MoO3-II (P21/m), Mg_Mo, substitution level 1/8 | rVV10 | total spin moment ms of the cell 2 μ_B | maximum atom-resolved spin moment 0.679 μ_B
ordered In0.375Al0.625P (R3m), neutral Vac_P (site 3 of 8), vs. pure elements, 48 atoms/cell | r2SCAN+D3(BJ) (remark: doubtful: it includes the strain energy of another functional's geometry) | formation energy 2.98 eV
CoPdNi4 (P3m1), (11-20) face, 6.3 Å thick layer | HSEsol (remark: doubtful: the run may have ended in a false, metastable or unconverged electronic or spin state) | magnetic moment per atom 0.97 μ_B/atom
Zr3NbS8 (R-3m) | PBEsol+DMFT | max. long-lived d moment (PM state) 0.288 μ_B | highest instantaneous on-site magnetic moment of the d electrons 1.670 μ_B | quasiparticle mass renormalisation 1.123
MnAl (P4/mmm), Bi_Mn, doped with 12.5% bismuth | PBEsol | unit-cell edge length a 2.724 Å | cell parameter along the c axis 3.751 Å | mean dopant–neighbour distance over the 12 closest atoms 2.814 Å | ΔV/V (per-atom volumes) 9.300 %
MgCdZnO3 (C2/m), neutral Cd_Mg, vs. pure elements, 36 atoms/cell | vdW-DF3-opt1 (remark: doubtful: it includes the strain energy of another functional's geometry) | formation energy 3.56 eV
AgIn4 (I4/m) | optB86b-vdW (remark: doubtful: it includes the strain energy of another functional's geometry) | formation energy 0.04 eV per atom
ordered Zr0.5Ti0.5FeIrAl (P-4m2), Pt_Fe, substitution level 1/8 | PBEsol (remark: doubtful) | substitutional energy -0.38 eV
AuBi (Fm-3m) | HISS+SOC | electronic DOS in a window of about ±0.2 eV centered on the Fermi energy 0.436 states/eV per atom | average vF 13.00 10⁵ m/s
ordered Hf0.75Zr0.25IrSb (P-42m) | PBEsol | formation energy -0.63 eV per atom
Ti4RuCoCu2 (P4mm) | PET-OMat-S (machine-learned potential) | frequency of the lowest Γ-point optical mode (negative values denote imaginary frequencies) 81.11 cm-1
perovskite BaSnO3, Mo_Sn, substitution level 1/7 | DSH | total spin moment ms of the cell 2 μ_B